{"formula": "Cs3HgI3", "sg": "R-3", "xc": "r²SCAN+rVV10", "electrons per atom (filled shells, Cs 5p)": 6.0, "band centre from the valence band top (filled shells, Cs 5p) [eV]": -7.17, "electrons per atom (filled shells, Hg 5d)": 10, "band centre from the valence band top (filled shells, Hg 5d) [eV]": -4.65, "electrons per atom (filled shells, I 5p)": 5.8, "band centre from the valence band top (filled shells, I 5p) [eV]": -0.56}
{"formula": "Cs3K2CeF9", "sg": "P-3m1", "xc": "DFT (r2SCAN)", "electrons per atom (filled shells, Cs 5p)": 5.9, "band centre from the valence band top (filled shells, Cs 5p) [eV]": -5.65, "electrons per atom (filled shells, K 3p)": 6.0, "band centre from the valence band top (filled shells, K 3p) [eV]": -9.80, "electrons per atom (filled shells, Ce 5d)": 1.2, "band centre from the valence band top (filled shells, Ce 5d) [eV]": -3.51}
{"formula": "Ta2NbIr3", "sg": "Imma", "xc": "DFT (r2SCAN)", "electrons per atom (filled shells, Ta 5d)": 3.9, "band centre from the Fermi level (filled shells, Ta 5d) [eV]": -3.47, "electrons per atom (filled shells, Nb 4d)": 4.2, "band centre from the Fermi level (filled shells, Nb 4d) [eV]": -2.81, "electrons per atom (filled shells, Ir 5d)": 7.9, "band centre from the Fermi level (filled shells, Ir 5d) [eV]": -3.74}
{"formula": "Li3PrSb2", "sg": "P-3m1", "xc": "DFT (r2SCAN)", "electrons per atom (filled shells, Pr 5d)": 2.0, "electrons per atom (filled shells, Sb 5s)": 1.6, "band centre from the Fermi level (filled shells, Sb 5s) [eV]": -9.22, "electrons per atom (filled shells, Sb 5p)": 4.4, "band centre from the Fermi level (filled shells, Sb 5p) [eV]": -2.36}
{"formula": "NH4FeBP2O8(OH)", "sg": "P21/c", "xc": "r²SCAN+U", "electrons per atom (filled shells, N 2p)": 4.2, "band centre from the valence band top (filled shells, N 2p) [eV]": -6.97, "electrons per atom (filled shells, H 1s)": 0.4, "band centre from the valence band top (filled shells, H 1s) [eV]": -7.05, "electrons per atom (filled shells, Fe 3d)": 5.6, "band centre from the valence band top (filled shells, Fe 3d) [eV]": -5.55}
{"formula": "C17H13N3O", "sg": "P-1", "xc": "r²SCAN+rVV10", "electrons per atom (filled shells, C 2p)": 2.7, "band centre from the valence band top (filled shells, C 2p) [eV]": -5.13, "electrons per atom (filled shells, H 1s)": 0.7, "band centre from the valence band top (filled shells, H 1s) [eV]": -5.77, "electrons per atom (filled shells, O 2p)": 4.6, "band centre from the valence band top (filled shells, O 2p) [eV]": -3.58}
{"formula": "Cs2Pd(SeO3)2", "sg": "C2/m", "xc": "DFT (r2SCAN)", "electrons per atom (filled shells, O 2p)": 4.9, "band centre from the valence band top (filled shells, O 2p) [eV]": -3.26}
{"formula": "Y4NCl6", "sg": "Pbam", "xc": "r²SCAN+rVV10", "electrons per atom (filled shells, Y 4d)": 1.7, "band centre from the Fermi level (filled shells, Y 4d) [eV]": -3.61, "electrons per atom (filled shells, N 2p)": 4.1, "band centre from the Fermi level (filled shells, N 2p) [eV]": -4.15, "electrons per atom (filled shells, Cl 3p)": 5.4, "band centre from the Fermi level (filled shells, Cl 3p) [eV]": -5.79}